First-principles data

| Crystal | Symmetry | System | Method | Result |
|---|---|---|---|---|
| diamond cubic silicon | Fd-3m | copper at an interstitial site complexed with a substitutional zinc impurity, charge 0, spin 1/2, about Cs symmetry, nucleus: Si with 4 Si at 2.36 to 2.37 Å, 2.36 Å from the atom with the most spin, mean of 2 alike | HSE06 | atomic spin population (Voronoi partitioning) 0.033 electrons; atomic s spin population ρs (PAW sphere) 0.001 electrons; local p-channel spin population (PAW-sphere projection) 0.011 electrons; atomic d spin population ρd (PAW sphere) 0.003 electrons |
| monoclinic hafnium oxide | P2_1/c | cobalt at an interstitial site, charge +1, spin 1, about Ci symmetry, nucleus: Co with 4 O at 2.00 to 2.04 Å and 2 Hf at 2.48 Å, part of the defect and with the most spin | DD-PBE0 on HSE06 geometries | atomic spin population (Voronoi partitioning) 1.907 electrons |
| 4H-silicon carbide | - | hydrogen at an interstitial site complexed with a chlorine dopant on a carbon site, 4H polytype, charge +1, spin 1/2, on the quasi-cubic site of C, about C1 symmetry, nucleus: Si with 3 C at 1.83 Å, 1 Cl at 2.51 Å and 2 Si at 2.61 to 2.62 Å, with the most spin | r2SCAN on HSE06 geometries | atomic spin population (Voronoi partitioning) 0.347 electrons |